DFT results

r²SCAN on r²SCAN+rVV10 geometries gives a surface Al atom (bonded to 3 O, and to Cl of the adsorbate; 0.5 Å above the adsorbate-free surface's top heavy atom) beside reacted Cl2 (split into Cl (on O) and Cl (on Al)) on bare α-Al2O3(0001) (coverage 0.73 per nm²) (remark: other products may be lower) a Bader effective charge of aluminum in the ground state of 2.47 e and a q_Bader(Al) with the core hole (hole charge included) of 2.90 e.